First-principles data

We ran SevenNet-l3i5 (machine-learned potential) on CoNi3GeSi3 (Pm) and found that its mean atomic volume is 12.4 Å³ per atom.

We ran TPSS on cubic magnesium germanide and found that its lowest zone-center optical phonon frequency (negative if imaginary) is 208.5 cm^-1.

We ran SevenNet-0 (machine-learned potential) on Eu3FeO (Pm-3m) and found that its K0 is 43 GPa.

We ran PBE+D3(BJ) on WMo2S6 (Cm) (biaxially strained by +1.5% in the (001) plane) and found that its directionally averaged hole effective mass (harmonic mean) is 0.742 m_0, its energy difference ΔE with respect to the unstrained lattice is 6.397 meV per atom and its average in-plane normal stress (+ tensile, − compressive) is 4.085 GPa.

We ran PBEsol on BaSrZrTiO6 (Pmm2) and found that its calculated lowest direct band-gap energy E_dir is 2.425 eV.

When GeSi7 (Amm2) is calculated with GFN1-xTB (tight binding) (remark: without LO-TO splitting), the top zone-centre optical mode is 442 cm^-1.

When Ta2VTiSi4 (Pmm2) is calculated with optB88-vdW (remark: doubtful: it includes the strain energy of another functional's geometry), the heat of formation is -0.24 eV per atom.

We ran PET-OMat-S (machine-learned potential) on double perovskite Ba2LiOsO6 (biaxially strained by -0.75% in the (111) plane) and found that its energy difference ΔE with respect to the unstrained lattice is 0.935 meV per atom and its average in-plane normal stress (+ tensile, − compressive) is -1.438 GPa.

When TaPtSe4 (P2/m) is calculated with r2SCAN+rVV10, the a is 5.986 angstrom, the lattice parameter b is 3.642 angstrom, the lattice parameter c is 6.274 angstrom, the crystallographic density Dx is 8.399 g/cm^3, the average nearest-neighbor distance is 2.547 angstrom and the β angle of the conventional unit cell is 90.23 °.

When SnSi5Ge6 (P3m1) (biaxially strained by +3% in the (0001) plane) is calculated with r2SCAN, the energy difference ΔE with respect to the unstrained lattice is 21.97 meV per atom and the average in-plane normal stress (+ tensile, − compressive) is 4.988 GPa.

When Ru3NiCuAl3 (Amm2) is calculated with MACE-MPA-0 (machine-learned potential) (remark: without LO-TO splitting), the top zone-centre optical mode is 333 cm^-1.

When a sheet of ZrNCl (-2.4% biaxial strain in its plane) is calculated with WC (remark: without LO-TO splitting), the top zone-centre optical mode is 716 cm^-1.